Ta(CH3)3Cl2 adsorbed on Si-terminated TaSi2(10-12) precovered with 6.5 I per nm², surface cell area 1.53 nm² by optB88-vdW//rev-vdW-DF2 (remark: the same calculation in rev-vdW-DF2 missed its lab check on clean surfaces; the surface itself rearranges; an adsorbed state may be short-lived; the search may have missed a lower arrangement of the layer) -> adsorbate binding energy (negative = attractive) -0.63 eV
pyridine adsorbed on hydroxylated tetragonal SrTiO3(001), SrO-ended, with 3.3 OH that bridge two Sr and 3.3 lattice OH per nm², molecular adsorption, coverage 0.83 nm⁻² by r²SCAN+rVV10 (remark: not checked against measurements; the real surface's reconstruction is left out; the surface is metastable, as it has a lower form) -> electronic adsorption energy ΔE_ads, exothermic negative -0.82 eV
CH4 on clean Ru(10-10), molecular adsorption, coverage 1.09 nm⁻² by vdW-DF2 (remark: the same calculation in r2SCAN+rVV10 missed its lab check) -> electronic adsorption energy ΔE_ads, exothermic negative -0.15 eV
HBr(ads) on Br-precovered Mo(321) with an Br areal density of 6.3 × 10^14 cm⁻², surface cell area 1.11 nm² by RPBE//rev-vdW-DF2 (remark: the same calculation in rev-vdW-DF2 missed its lab check on clean surfaces) -> adsorbate binding energy (negative = attractive) 0.14 eV